Computed values

[PBEsol] Zn2Cd3S2Te3 (#44): transverse acoustic velocity v_T in polycrystalline form = 1.863 km s⁻¹, Debye temperature from elastic constants = 206.1 K